GGA-PBEsol predicts that VO2 in #141 (at 3 GPa) has a net magnetic moment of 0.33 μB/atom.
GGA-PBEsol predicts that Nb3V2N5 in #139 (-1% biaxial strain in the (001) plane) has a net magnetic moment of 0.16 μB/atom.
GGA-PBE predicts that Fe13Sn3 in #221 has a net magnetic moment of 1.78 μB/atom.
GGA-PBEsol predicts that MoSe2 in Pa-3 (on the lattice of RuSe2) has a net magnetic moment of 0.36 μB/atom.
GGA-PBE predicts that Ta4NiC3 in P63/mmc has a net magnetic moment of 0.00 μB/atom.
GGA-PBEsol gives Ca2RuO4 in Cmce (-1.5% uniaxial strain along [010]) a net magnetic moment of 0.16 μB/atom.
r²SCAN+rVV10 gives BiMnO2S in #99 (on the lattice of BiCoO2S) a net magnetic moment of 0.80 μB/atom.
GGA-PBE gives a sheet of TiBr3 (-1.5% uniaxial strain along a shortest lattice vector) a net magnetic moment of 0.25 μB/atom.
GGA-PBEsol gives MnAu in #12 (-0.5% biaxial strain in the (100) plane) a net magnetic moment of 0.00 μB/atom.
GGA-PBEsol predicts that RuBiO3 in #221 has a net magnetic moment of 0.17 μB/atom.
GGA-PBE predicts that MnZnO2 in #156 (spins ferromagnetic) has a net magnetic moment of 1.24 μB/atom.
r²SCAN predicts that CaMgMn2Bi4 in Pmm2 has a net magnetic moment of 0.00 μB/atom.
GGA-PBEsol predicts that MoCr3O8 in #10 (-2.4% uniaxial strain along [001]) has a net magnetic moment of 0.59 μB/atom.
optB88-vdW predicts that VSnS4 in P-3m1 (+1% uniaxial strain along [1-100], other dimensions held) has a net magnetic moment of 0.17 μB/atom.
LAK predicts that KLaRu2O6 in #121 has a net magnetic moment of 0.40 μB/atom.
HSEsol predicts that Sr2MnO4 in #139 (+1.6% biaxial strain in the (001) plane) has a net magnetic moment of 0.00 μB/atom.
GGA-PBE predicts that GdFeO3 in #221 (at 20 GPa) has a net magnetic moment of 1.88 μB/atom. As measured, GdFeO3 (orthoferrite, Pnma) at ambient pressure has a saturation moment per atom of 0.0098 μB (in a saturating field, weak ferromagnetic moment of canted antiferromagnet).
GGA-PBE predicts that BaMn2Bi2 in I4/mmm (remark: not the ground state) has a net magnetic moment of 1.56 μB/atom.
revPBE gives GdNi3B in #221 a net magnetic moment of 1.52 μB/atom.
r²SCAN gives PtCoSi in Pm (on the lattice of PtPdSi) a net magnetic moment of 0.37 μB/atom.
r²SCAN gives BaLaMnO4 in Aem2 a net magnetic moment of 0.57 μB/atom.
PBE+U predicts that EuIr3Ge7 in #167 has a net magnetic moment of 0.00 μB/atom.
AM05 gives Fe13Pt3 in #123 (on the lattice of Fe13Co3) a net magnetic moment of 2.05 μB/atom.
r²SCAN gives Cs2RbCrO3 in P21/c a net magnetic moment of 0.43 μB/atom.